FrBaNbS4 (P21/m) by r2SCAN+rVV10 => mean Bader atomic volume of francium 43.2 Å^3, mean Bader atomic volume of barium 27.1 Å^3, mean Bader atomic volume of niobium 14.1 Å^3, mean Bader atomic volume of sulfur 35.2 Å^3
Ti2Mo13 intermetallic (#2) by r²SCAN => density of states at the Fermi energy 0.50 per eV per atom
Mn6Ge2CN (P-4m2) by r²SCAN => Mn 3d partial density of states at the Fermi level per eV per Mn atom 0.39, Ge 4s partial density of states at the Fermi level per eV per Ge atom 0.030, Ge 4p partial density of states at the Fermi level per eV per Ge atom 0.30, C 2p partial density of states at the Fermi level per eV per C atom 0.14, N 2p partial density of states at the Fermi level per eV per N atom 0.11
Ti4CP2 (Pbam) by r²SCAN => free-carrier plasma frequency 2.17 eV, root mean square (RMS) electron velocity on the Fermi surface 1.90 ×10⁵ m/s, resistivity–mean free path product (ρλ) 21.6 ×10⁻¹⁶ Ω m², smallest principal plasma frequency 1.93 eV, largest intraband plasma frequency 2.39 eV, electrical resistivity times electron mean free path (ρ·λ) for transport along the best axis 17.9 ×10⁻¹⁶ Ω m²
lanthanum manganese carbide (LaMn2C2) (#139) by r²SCAN => total magnetic moment per atom 0.64 μB per atom
NH4Sb(PO4)F·H2O (#2), 121Sb Mössbauer spectroscopy by r2SCAN+rVV10 => δIS (Sb, rel. to InSb) -5.04 mm/s, nuclear quadrupole coupling constant of antimony 12.71 mm/s, electric field gradient (EFG) Vzz at antimony nuclei -29.0 ×10²¹ V/m², electric field gradient asymmetry η at the antimony nucleus 0.00
Cm3NbO7 (#63) by r2SCAN shifted to the HSE06 gap => real part of the refractive index for E ∥ a at 589 nm 2.26, refractive index for 589 nm light polarised parallel to the b-axis 2.27, refractive index for 589 nm light polarised parallel to the c-axis 2.20
PtAu2Sn4 intermetallic (#12) by r²SCAN => G-modulus 32.0 GPa, Young's modulus E 85.6 GPa, Poisson ratio 0.34, calculated density 10.9 g/cm³, modulus of hydrostatic compression 86.8 GPa, universal elastic anisotropy (AU) 1.5